We ran LAK on the (100) surface of AlBN2 (P-4m2) (4.2 Å film) and found that its electron affinity (EA) is 3.72 eV.
We ran DFT-r2SCAN on a (11-20) slab of InGa3P3As (R3m, rhombohedral) (7.9 Å thick film) and found that its electron affinity (EA) is 3.96 eV.
When a thin film exposing the (010) face of BeZnS2 (thickness ≈ 12 Å, indexed as {10-10} in the underlying hexagonal cell, Te substituted for the outermost S) is calculated with MS-PBEl, the electron affinity (EA) is 2.72 eV.
When a (11-20) slab of CrAlF6 (R-3, rhombohedral) (12.4 Å thick film) is calculated with DFT-HSE06, the electron affinity (EA) is 5.68 eV.
When a (1 0 0) slab of CsGaH4 (Pnma, orthorhombic) (14.8 Å thick film) is calculated with vdW-DF-cx, the electron affinity (EA) is 0.93 eV.
When a (010) film of Ga3Al2NP4 (about 8 Å thick (on the ordered crystal's own axes)) is calculated with DFT-PBEsol, the electron affinity (EA) is 4.14 eV.
When the (100) surface of Rb3AuSn4 (Pmmn) (10.6 Å film) is calculated with DFT-HSE06, the electron affinity (EA) is 2.75 eV.
When a (11-20) slab of Al2BP2As (P3m1, trigonal) (9.2 Å thick film) is calculated with DFT-HSE06, the electron affinity (EA) is 4.38 eV.
We ran DFT-r2SCAN on a (1 1 0) slab of Al2Se3 (Imm2, orthorhombic) (10.9 Å thick film) and found that its electron affinity (EA) is 3.95 eV.
When a (0 1 0) slab of MgCd3HgTe5 (Cm, monoclinic) (4.6 Å thick film) is calculated with DFT-HSE06, the electron affinity (EA) is 3.20 eV.
We ran r2SCAN+D3(BJ) on a sheet of P2S3 (Pmn21) (1 layer) and found that its electron affinity (EA) is 3.56 eV.
When an atomically thin sheet of ReSeTe is calculated with DFT-HSE06, the electron affinity (EA) is 3.59 eV.